Computed values

Compound	Symmetry	System	Theory	Result
Li2MgSi	No. 216	neutral vacancy on the Li sublattice (V_Li) (next to 4 Li and 4 Mg), 64-atom cell	r²SCAN	largest single-site spin moment (m_max) 0.050 μB
Sc2PtPd (110)	No. 225	6.9 Å film	r²SCAN	density of states N(E) averaged over approximately E_F ± 0.2 eV 0.715 states/eV per atom